Computed values

1. CuRuRhNiAl4 (space group Pmm2, #25), 1/1 superlattice: DFT (PBEsol) energy of formation -0.67 eV/atom
2. Ta2W2GeSi7 (space group Pm, #6), 2/2 superlattice: SevenNet-l3i5 (machine-learned potential) energy of formation -0.34 eV/atom
3. ordered MnAs0.5P0.5 (space group Pmc21, #26), 1/1 superlattice: WC (remark: doubtful: it includes the strain energy of another functional's geometry) energy of formation -0.46 eV/atom
4. CoNiSi2 (cobalt nickel silicide) (space group Pmm2, #25): DFT (PBEsol) energy of formation -0.56 eV/atom